Calculated properties

Bi4Se3S3 (Pmc21) was studied in HSE06 with spin-orbit coupling, where its conduction-band density of states mass m_d* on the n-type side equals 1.04 m0 and its computed difference between the lowest direct and fundamental band gaps (E_dir − E_g) equals 0.01 eV.